Computed values

* triclinic NS2O in #2: HSE06+D3(BJ) calculated band gap 3.03 eV
* rhombohedral ordered CdSe0.6Te0.4 in #160: r²SCAN lattice constant a 4.458 Å, lattice constant c 54.59 Å, density 5.589 g/cm³, mean distance to the nearest neighbour 2.690 Å
* trigonal ordered Ba0.5Sr0.5AlGaO4 in #147, -0.5% equibiaxial strain in (0001): r2SCAN+SOC volume 14.0 Å³ per atom
* triclinic Ag2ZnSnS3Se in #1: AM05 energy of formation -0.35 eV per atom
* trigonal VTiSiC3 in #156: HISS volume 11.3 Å³ per atom
* RbAgCaH4 in I4mm: GW (G₀W₀@HSE06) calculated band gap 3.46 eV
* tetragonal BaNi2Ga2 in #139: HSE density of states within about 0.2 eV of the Fermi level 0.483 states/eV per atom
* Pd2Co3In3 in P-62m: GGA-PBEsol (remark: without LO-TO splitting) top optical phonon 291 cm⁻¹
* rhombohedral VPbO2 in #166, uniaxially strained by -1% along [11-20]: HSE largest spin moment on one atom 1.689 μB
* tetragonal YNi2Si2 in #139, biaxially strained by +2% in the (110) plane, cell otherwise fixed: PET-OMAD-S (machine-learned potential) (remark: without LO-TO splitting) top optical phonon 352 cm⁻¹
* ScAu2Zn in P4/mmm: GGA-PBEsol resistivity at 300 K 17.1 μΩ cm
* tetragonal ZrTi2AlB in #123: GGA-PBEsol (remark: without LO-TO splitting) top optical phonon 686 cm⁻¹